crystal; symmetry; system; method; average volume per atom [A^3/atom]
Y₃Rh₂Ag; P4/mmm; -1.5% (001) biaxial strain; WC; 20.4
Ge3O4; P21/c; +1.5% uniaxial strain along [001]; rVV10; 13.8